First-principles data

We ran SevenNet-l3i5 (machine-learned potential) on Ti2Ta5 (I4/mmm) and found that its bulk modulus B<sub>0</sub> is 146 GPa.